First-principles data

one Na atom on suspended single-layer 1H-MoTe2 with one O substituting for Te on the upper side | rev-vdW-DF2 on r2SCAN+rVV10 geometries (remark: the same calculation in r2SCAN+rVV10 missed its lab check; a lower path may be missing) | transition-state energy for penetration relative to the free atom 2.65 eV | energy relative to an adatom on the pristine sheet at the transition state for passing through 3.48 eV
single Mo atom on free-standing graphene with a divacancy, 4 rim atoms replaced by N and O in turn | r2SCAN+rVV10 (remark: this method missed its lab check) | transition-state energy for penetration relative to the free atom -2.59 eV | transition-state energy for passing through the sheet, relative to bulk Mo 3.41 eV | energy relative to an adatom on the pristine sheet at the transition state for passing through -2.29 eV
one V atom on defect-free freestanding single-layer 1H-WS2 | rev-vdW-DF2 on r2SCAN+rVV10 geometries (remark: the same calculation in r2SCAN+rVV10 missed its lab check) | transition-state energy for penetration relative to the free atom 0.58 eV
one Ga atom on suspended single-layer 1T-HfS2 with a closest-spaced pair of V_S, one per face | HSE06+rVV10 on r2SCAN+rVV10 geometries (remark: the same calculation in r2SCAN+rVV10 missed its lab check; may not be converged) | transition-state energy for penetration relative to the free atom -2.26 eV | energy relative to an adatom on the pristine sheet at the transition state for passing through -0.05 eV
one P atom on free-standing monolayer h-BN with a single N vacancy, the relaxed defect's two sides differ, and one is called the upper | rev-vdW-DF2 on r2SCAN+rVV10 geometries (remark: r2SCAN+rVV10 missed the one such barrier measured; partly strain, at r2SCAN+rVV10's lattice constant) | transition-state energy for permeation relative to the free atom -4.88 eV | energy relative to an adatom on the pristine sheet (at the transition state for passing through) -4.71 eV
one Nb atom on free-standing monolayer 1T-PtSe2 with one Se vacancy in the upper face | HSE06+rVV10 on r2SCAN+rVV10 geometries (remark: the same calculation in r2SCAN+rVV10 missed its lab check) | transition-state energy for penetration relative to the free atom -3.21 eV
single Na atom on freestanding pristine monolayer 1T-HfSe2 | rev-vdW-DF2 on r2SCAN+rVV10 geometries (remark: the same calculation in r2SCAN+rVV10 missed its lab check; may not be converged) | transition-state energy for penetration relative to the free atom 1.95 eV
Ga single atom + V_S(top) in free-standing 1T-PtS2 monolayer | rev-vdW-DF2 on r2SCAN+rVV10 geometries (remark: the same calculation in r2SCAN+rVV10 missed its lab check; may not be converged) | transition-state energy for penetration relative to the free atom -1.03 eV | energy relative to an adatom on the pristine sheet at the transition state for passing through 0.75 eV
single Ru atom on a suspended 1T-PtSe2 monolayer containing a single Pt vacancy | r2SCAN+rVV10 (remark: this method missed its lab check) | transition-state energy for penetration relative to the free atom -2.65 eV | transition-state energy for passing through the sheet, relative to bulk Ru 4.02 eV | energy relative to an adatom on the pristine sheet at the transition state for passing through 0.37 eV
one Pd atom on unsupported monolayer h-BN with a hole formed by removing one N and its three neighbours, its 6 rim atoms replaced with O | rev-vdW-DF2 on r2SCAN+rVV10 geometries (remark: the same calculation in r2SCAN+rVV10 missed its lab check) | transition-state energy for penetration relative to the free atom -0.40 eV | energy relative to an adatom on the pristine sheet at the transition state for passing through 0.71 eV
Ir single atom on defective free-standing 1H-MoS2 monolayer with a four-atom vacancy (1 Mo + 3 neighbouring S) cut from the upper side | r2SCAN+rVV10 (remark: this method missed its lab check; the top is a crossing of two electronic states) | transition-state energy for penetration relative to the free atom -7.97 eV | transition-state energy for passing through the sheet, relative to bulk Ir -0.39 eV | energy relative to an adatom on the pristine sheet at the transition state for passing through -4.78 eV
lone yttrium atom on a free-standing one-layer 1H-MoS2 membrane with a top-side S vacancy dimer | RPBE on r2SCAN+rVV10 geometries (remark: the same calculation in r2SCAN+rVV10 missed its lab check; the top is a crossing of two electronic states) | transition-state energy for penetration relative to the free atom 0.03 eV | energy relative to an adatom on the pristine sheet at the transition state for passing through 1.83 eV
Zr (single atom) / free-standing 1L h-BN with divacancy | HSE06+rVV10 on r2SCAN+rVV10 geometries (remark: the same calculation in r2SCAN+rVV10 missed its lab check; an electronic state is unsure) | transition-state energy for penetration relative to the free atom -8.15 eV | energy relative to an adatom on the pristine sheet at the transition state for passing through -7.04 eV
one Ti atom on a substrate-free 1H-MoS2 single layer with an isolated S vacancy in the upper atomic plane of S | r2SCAN+rVV10 (remark: this method missed its lab check; the top is a crossing of two electronic states) | transition-state energy for penetration relative to the free atom -0.36 eV | transition-state energy for passing through the sheet, relative to bulk Ti 4.52 eV | energy relative to an adatom on the pristine sheet at the transition state for passing through 2.08 eV
one In atom on suspended single-layer 1T-TiS2 with a closest-spaced pair of V_S, one per face | r2SCAN+rVV10 (remark: this method missed its lab check; includes a lasting relaxation of the sheet; the empty opening is metastable) | transition-state energy for penetration relative to the free atom -1.22 eV | transition-state energy for passing through the sheet, relative to bulk In 1.42 eV | energy relative to an adatom on the pristine sheet at the transition state for passing through 1.75 eV
isolated N atom on free-standing pristine single-layer 1H-MoS2 | HSE06-D3(BJ) on r2SCAN+rVV10 geometries (remark: r2SCAN+rVV10 missed the one such barrier measured; bonds of the sheet break open; partly strain, at r2SCAN+rVV10's lattice constant) | transition-state energy for permeation relative to the free atom 0.18 eV | energy relative to ½ N2 (at the transition state for passing through) 5.05 eV
one W atom on defect-free freestanding single-layer 1H-WSe2 | rev-vdW-DF2 on r2SCAN+rVV10 geometries (remark: the same calculation in r2SCAN+rVV10 missed its lab check) | transition-state energy for penetration relative to the free atom -1.31 eV
one Na atom on free-standing graphene with a single C vacancy, at 6% biaxial tension | RPBE on r2SCAN+rVV10 geometries (remark: the same calculation in r2SCAN+rVV10 missed its lab check; the saddle is unconfirmed) | transition-state energy for penetration relative to the free atom 1.17 eV | energy relative to an adatom on the pristine sheet at the transition state for passing through 2.18 eV
one In atom on a substrate-free 1H-TaS2 single layer with an isolated S vacancy in the upper atomic plane of S | r2SCAN+rVV10 on rev-vdW-DF2 geometries (remark: this method missed its lab check; noisy, as this method makes the sheet falsely magnetic) | transition-state energy for penetration relative to the free atom 1.70 eV | energy relative to an adatom on the pristine sheet at the transition state for passing through 4.74 eV
one Nb atom on a substrate-free 1H-WSe2 single layer with an isolated Se vacancy in the upper atomic plane of Se | HSE06+rVV10 on r2SCAN+rVV10 geometries (remark: the same calculation in r2SCAN+rVV10 missed its lab check; the top is a crossing of two electronic states) | transition-state energy for penetration relative to the free atom -1.46 eV | energy relative to an adatom on the pristine sheet at the transition state for passing through 0.31 eV
one Ta atom on free-standing pristine monolayer 1T-SnS2 | rev-vdW-DF2 on r2SCAN+rVV10 geometries (remark: the same calculation in r2SCAN+rVV10 missed its lab check; may not be converged) | transition-state energy for penetration relative to the free atom -5.87 eV
Hf single atom + V_S(top) in free-standing 1T-PtS2 monolayer | HSE06+rVV10 on r2SCAN+rVV10 geometries (remark: the same calculation in r2SCAN+rVV10 missed its lab check) | transition-state energy for penetration relative to the free atom -4.60 eV | energy relative to an adatom on the pristine sheet at the transition state for passing through 1.31 eV
single Sn atom on freestanding pristine monolayer 1T-SnS2 | RPBE on r2SCAN+rVV10 geometries (remark: the same calculation in r2SCAN+rVV10 missed its lab check; may not be converged; the highest hop lies on one face, not in the crossing) | transition-state energy for penetration relative to the free atom -0.47 eV
one Rh atom on free-standing monolayer 1H-MoSe2 with two Se vacancies, one in each face and as close as they can be | rev-vdW-DF2 on r2SCAN+rVV10 geometries (remark: the same calculation in r2SCAN+rVV10 missed its lab check; the saddle is unconfirmed) | transition-state energy for penetration relative to the free atom -3.54 eV | energy relative to an adatom on the pristine sheet at the transition state for passing through -0.54 eV